First-principles data

At the r2SCAN meta-GGA level, ordered Sc0.5In0.5N in P-4m2, no. 115 (1/1 superlattice) shows a volume of 15 Å³/atom.
According to MACE-MPA-0 (machine-learned potential), EuCaMgPAs in Cmc2_1, no. 36 has a volume of 25 Å³/atom.
At the DFT (PBEsol) level, Ba2Sr2AgAuO4F2 in Cm (2 + 2 superlattice) shows a volume of 20 Å³/atom.
According to WC, SiSn in F-43m has a volume of 27 Å³/atom.
At the r2SCAN meta-GGA level, TaRuSi in P-6m2, no. 187 shows a volume of 15 Å³/atom.
At the PET-MAD-S 1.6 (machine-learned potential) level, TaTiW2 in Pmma, no. 51 (2/2 superlattice) shows a volume of 16 Å³/atom.
At the DFT (PBEsol) level, YBiIn2O6 in P-6m2, no. 187 (2/2 superlattice) shows a volume of 15 Å³/atom.
According to DFT (PBEsol), SrLaLiSTe2 in Cmcm, no. 63 has a volume of 28 Å³/atom.
According to DFT (PBEsol), Ag2CuNiIn4 in P-6m2, no. 187 (1/1 superlattice) has a volume of 18 Å³/atom.
At the r2SCAN+rVV10 level, ordered Sr0.5Ca0.5F2 in P4/mmm, no. 123 (3/3 superlattice) shows a volume of 15 Å³/atom.
According to PET-OMat-S (machine-learned potential), Sc6AsPS4 in Pmmm, no. 47 (1/1 superlattice) has a volume of 18 Å³/atom.
According to DFT (PBEsol), ZrTiO4 in Pmn21 (2 + 2 superlattice) has a volume of 13 Å³/atom.
According to PET-MAD-S 1.6 (machine-learned potential), Ti8VMo in P4/n (2 + 2 superlattice) has a volume of 17 Å³/atom.
According to PET-OMat-S (machine-learned potential), eta carbide (Fe2C) has a volume of 9 Å³/atom.
At the DFT (PBEsol) level, Sr4SeSTe2 in Pmm2, no. 25 shows a volume of 32 Å³/atom.
According to PET-OMAD-S (machine-learned potential), aluminum monosulfide in I4/mmm, no. 139 has a volume of 17 Å³/atom.